crystal & space group & case & theory & remark & γ$_{surf}$ [J/m^2] \\
\hline
Ca$_{3}$La$_{2}$(11$\bar{2}$0) & #166 & t$_{film}$ = 7.5 Å & hybrid DFT (HSE06) & doubtful: it includes the strain energy of another functional's geometry & 0.66 \\
SrPd$_{2}$In(10$\bar{1}$0) & #166 & t$_{film}$ = 8.0 Å & DFT (r2SCAN) & - & 0.99 \\
Mg$_{2}$Cd$_{2}$ZnS$_{5}$(0 1 0) & #8 & t$_{film}$ = 6.0 Å & r²SCAN+SOC & doubtful: it includes the strain energy of another functional's geometry & 0.58 \\
Sc$_{4}$FeGa(1 1 0) & #15 & t$_{film}$ = 12.5 Å & hybrid DFT (HSE06) & doubtful: it includes the strain energy of another functional's geometry & 1.07 \\
YNb2O6 & C2/m & (010) surface, 7.6 Å film & r²SCAN+D3(BJ) & - & 1.11 \\
Y$_{2}$AuZn(1 1 0) & #225 & t$_{film}$ = 10.0 Å & OFR2 & doubtful: it includes the strain energy of another functional's geometry & 1.08 \\
VRh(0 0 1) & #10 & t$_{film}$ = 6.5 Å & PET-OMat-S (machine-learned potential) & - & 2.21 \\
Pb3SnSe4 & C2/m & (010) surface, 8.6 Å film & DFT (PBEsol) & - & 0.34 \\
ScSbSe(1 1 0) & #129 & t$_{film}$ = 13.4 Å & DFT (PBEsol) & doubtful & 0.53 \\
Cd$_{4}$HgS$_{4}$Se(11$\bar{2}$0) & #160 & t$_{film}$ = 6.2 Å & hybrid DFT (HSE06) & - & 0.37 \\
ordered In$_{0.2}$Ga$_{0.2}$Al$_{0.6}$P & Imm2, No. 44 & (100) slab, thickness t = 5.9 Å & hybrid DFT (HSE06) & - & 0.96 \\
Ti2Rh & I4/mmm & (001) surface, 19.4 Å film & DFT (PBEsol) & - & 2.84 \\
Sr$_{2}$PdIn$_{2}$(0 1 0) & #12 & t$_{film}$ = 8.8 Å & HSEsol & doubtful: it includes the strain energy of another functional's geometry & 0.75 \\
BaRuRhP$_{2}$(1 0 0) & #119 & t$_{film}$ = 5.9 Å & PET-MAD-S 1.6 (machine-learned potential) & - & 1.39 \\
MnCu$_{4}$In(10$\bar{1}$0) & #186 & t$_{film}$ = 4.2 Å & PET-OMat-S (machine-learned potential) & - & 1.19 \\
Ti$_{2}$PtNi$_{2}$(1 0 0) & #127 & t$_{film}$ = 6.7 Å & PET-OMat-S (machine-learned potential) & - & 2.10 \\